Computed values

When the reaction Hf(C2H5)2* + F* + C2H6(g) → Hf(C2H5)3* + HF(g) at a top Hf atom (originally bonded to already come out onto the surface, 6.3 Å from its site, and has 6 F) on fluorinated (-111)-oriented slab of monoclinic HfO2 with 18.3 × 10¹⁴ fluorine atoms per cm² (in a rebuilt form of the surface, 1.31 nm² cell) is calculated with ωB97M-V//r2SCAN+rVV10 (remark: not checked against measurements; the surface has many rebuilt forms, and lower ones may exist; the surface is metastable, as it has a lower form), the ligand-uptake reaction energy is 2.55 eV.
When the reaction Mg(NH3)* + NH3(g) → Mg(NH3)2* at a top Mg atom (originally bonded to 5 Cl) on MgCl2(10-14) (1.56 nm² cell) is calculated with rev-vdW-DF2//r2SCAN+rVV10 (remark: not checked against measurements; a state may be metastable), the ligand-uptake reaction energy is -0.66 eV.
When the reaction Y(OCH3)2* + F* + Si(CH3)3(OCH3)(g) → Y(OCH3)3* + SiF(CH3)3(g) at a top Y atom (originally bonded to 8 F) on YF3(010) (1.66 nm² cell) is calculated with RPBE//r2SCAN+rVV10 (remark: not checked against measurements; a state may be metastable), the ligand-uptake reaction energy is 0.80 eV.
When the reaction Zr(hfac)2* + F* + Hhfac(g) → Zr(hfac)3* + HF(g) at a top Zr atom (originally bonded to 6 F) on (100) face of β-ZrF4 (1.54 nm² cell) is calculated with rev-vdW-DF2//r2SCAN+rVV10 (remark: not checked against measurements; a state may be metastable; crowded by its periodic images), the ligand-uptake reaction energy is 0.69 eV.
When the reaction Hf* + Cl* + HCOOH(g) → Hf(HCOO)* + HCl(g) at a top Hf atom (originally bonded to 4 O and 3 Cl) on chlorinated m-HfO2(-111) with 9.2 Cl/nm² (1.31 nm² cell) is calculated with RPBE//r2SCAN+rVV10 (remark: not checked against measurements; a state may be metastable; includes the strain of a crowded layer; may include a rearrangement of the surface), the ligand-uptake reaction energy is -2.07 eV.
When the reaction Hf(acac)2* + F* + Hacac(g) → Hf(acac)3* + HF(g) at a top Hf atom (originally bonded to 6 F) on amorphous-state HfF4 (1.39 nm² cell) is calculated with r2SCAN+rVV10 (remark: not checked against measurements; a state may be metastable; crowded by its periodic images; includes a rearrangement of the surface; one site of one small amorphous model), the ligand-uptake reaction energy is 0.42 eV.
When the reaction Al(NMe3)* + NMe3(g) → Al(NMe3)2* at the added Al atom (originally bonded to 5 F) on α-AlF3(01-12) with an added AlF3 monomer (1.92 nm² cell) is calculated with r2SCAN+rVV10 (remark: not checked against measurements; a state may be metastable), the ligand-uptake reaction energy is -1.09 eV.
When the reaction Ni* + F* + Hhfac(g) → Ni(hfac)* + HF(g) at a top Ni atom (originally bonded to 5 F) on NiF2(110) (1.20 nm² cell) is calculated with rev-vdW-DF2//r2SCAN+rVV10 (remark: not checked against measurements), the ligand-uptake reaction energy is -0.64 eV.
We ran HSE06-D3(BJ)//r2SCAN+rVV10 on the reaction Y* + F* + Al(CH3)3(g) → Y(CH3)* + AlF(CH3)2(g) at a top Y atom (originally bonded to 3 O and 3 F) on Y2O3(111) (bixbyite, Ia-3, fluorinated surface, 3.1 F/nm²) (1.94 nm² cell) (remark: not checked against measurements) and found that its ligand-uptake reaction energy is 0.85 eV.
We ran rev-vdW-DF2//r2SCAN+rVV10 on the reaction Sc* + F* + SiI4(g) → ScI* + SiFI3(g) at a top Sc atom (originally bonded to 5 F) on ScF3(100) at its fivefold site (1.62 nm² cell) (remark: not checked against measurements) and found that its ligand-uptake reaction energy is -0.37 eV.
When the reaction Si* + F* + SiI4(g) → SiI* + SiFI3(g) at a top Si atom (originally bonded to 3 O and 1 F) on amorphous SiO2 with 4.1 F/nm² (1.45 nm² cell) is calculated with rev-vdW-DF2//r2SCAN+rVV10 (remark: not checked against measurements; one patch of a glass that a learned potential made), the ligand-uptake reaction energy is 0.24 eV.
When the reaction AlCl3* + CO(g) → AlCl3(CO)* at a top Al atom (originally bonded to 3 O) on clean surface of amorphous Al2O3 (1.11 nm² cell) is calculated with RPBE//r2SCAN+rVV10 (remark: not checked against measurements; a state may be metastable; one patch of a glass that a learned potential made), the ligand-uptake reaction energy is 0.13 eV.
We ran r2SCAN+rVV10 on the reaction Zn* + F* + HBr(g) → ZnBr* + HF(g) at a top Zn atom (originally bonded to 4 F and 1 O) on fluorinated wurtzite ZnO(10-10), with 11.9 F per nm² (1.34 nm² cell) (remark: not checked against measurements; the surface is metastable, as it has a lower form) and found that its ligand-uptake reaction energy is -0.77 eV.
We ran r2SCAN+rVV10 on the reaction Co(OCH3)* + Cl* + CH3OH(g) → Co(OCH3)2* + HCl(g) at a top Co atom (originally bonded to 5 Cl) on CoCl2(10-14) (1.49 nm² cell) (remark: not checked against measurements) and found that its ligand-uptake reaction energy is 0.40 eV.
When the reaction Zr* + F* + H(Me2amd)(g) → Zr(Me2amd)* + HF(g) (Me2amd = N,N'-dimethylacetamidinate) at the added Zr atom (originally bonded to 6 F) on β-ZrF4(100) slab with one ZrF4 unit added (1.54 nm² cell) is calculated with r2SCAN+rVV10 (remark: not checked against measurements), the ligand-uptake reaction energy is -0.48 eV.
When the reaction La(C2H5)2* + F* + Zn(C2H5)2(g) → La(C2H5)3* + ZnF(C2H5)(g) at a top La atom (originally bonded to 9 F) on LaF3(0001) (1.33 nm² cell) is calculated with r2SCAN+rVV10 (remark: not checked against measurements; a state may be metastable), the ligand-uptake reaction energy is 3.16 eV.
When the reaction Zn* + F* + Si(CH3)3(OCH3)(g) → Zn(OCH3)* + SiF(CH3)3(g) at a top Zn atom (originally bonded to 5 F) on ZnF2(110) (1.65 nm² cell) is calculated with ωB97M-V//r2SCAN+rVV10 (remark: not checked against measurements), the ligand-uptake reaction energy is -0.52 eV.
We ran rev-vdW-DF2//r2SCAN+rVV10 on the reaction Al* + F* + SiCl4(g) → AlCl* + SiFCl3(g) at a top Al atom (originally bonded to 4 F and 2 O) on amorphous-state AlOF (in a rebuilt form of the surface, 1.39 nm² cell) (remark: not checked against measurements; one site of one small amorphous model) and found that its ligand-uptake reaction energy is -0.22 eV.
We ran ωB97M-V//r2SCAN+rVV10 on the reaction In* + F* + H(Me2amd)(g) → In(Me2amd)* + HF(g) (Me2amd = N,N'-dimethylacetamidinate) at a top In atom (originally bonded to 3 O and 3 F) on fluorinated bixbyite In2O3(111), with 3.4 F per nm² (1.78 nm² cell) (remark: not checked against measurements; a state may be metastable) and found that its ligand-uptake reaction energy is 0.00 eV.
When the reaction Ga(CO)* + CO(g) → Ga(CO)2* at a top Ga atom (originally bonded to 3 F and 2 O) on fluorine-passivated β-Ga2O3(010) with 11.6 fluorine atoms per nm² (1.37 nm² cell) is calculated with HSE06-D3(BJ)//r2SCAN+rVV10 (remark: not checked against measurements; a state may be metastable; the surface is metastable, as it has a lower form), the ligand-uptake reaction energy is 0.29 eV.
When the reaction In(acac)* + F* + Hacac(g) → In(acac)2* + HF(g) at a top In atom (originally bonded to 6 F) on InF3(01-12) (1.17 nm² cell) is calculated with HSE06-D3(BJ)//r2SCAN+rVV10 (remark: not checked against measurements; a state may be metastable; crowded by its periodic images), the ligand-uptake reaction energy is 0.06 eV.